DFT results

formula, space group, theory, result
Ag3RuCl6, C2, r2SCAN+rVV10, calculated band gap 0.3 eV
ScFr3F6(111), Fm-3m, r2SCAN meta-GGA, valence band maximum below the vacuum level 6.1 eV
half-Heusler IrTiAs, F-43m, r2SCAN meta-GGA, formation energy -1.0 eV per atom
PdFe6, P-3m1, r2SCAN meta-GGA, ρ 8.26 g/cc; decomposition energy ΔEd (compound minus competing phases) 127 meV atom⁻¹; cohesive energy Ec 4.50 eV per atom; D(EF) 0.80 per eV per atom
NbZrSi2, P-1, r2SCAN meta-GGA, ρ 6.00 g/cc; decomposition energy ΔEd (compound minus competing phases) 82 meV atom⁻¹; cohesive energy Ec 6.15 eV per atom; D(EF) 0.42 per eV per atom
Cu3Si4CO12F2, P-1, HSE06+D3, B (HSE06) 49 GPa; shear modulus (HSE06) 22 GPa; HSE06 Young's modulus 58 GPa
Y4B3, P21/c, r2SCAN meta-GGA, average volume per atom 21 Å^3/atom
Nb2VO3, P4/mmm, r2SCAN meta-GGA, ρ 6.64 g/cc; decomposition energy ΔEd (compound minus competing phases) 39 meV atom⁻¹; cohesive energy Ec 6.54 eV per atom; D(EF) 0.40 per eV per atom
Sc3LaO6, P21/c, r2SCAN meta-GGA, magnetic moment 0.0 μB per atom
ScNb3Fe8, P3m1, r2SCAN meta-GGA, magnetic moment 1.4 μB per atom
Bi9CaLi25, P63/mcm, r2SCAN+rVV10, bulk elastic modulus 27 GPa
Al2Ge2O7(101), P2/m, r2SCAN meta-GGA, surface energy 1.2 J/m^2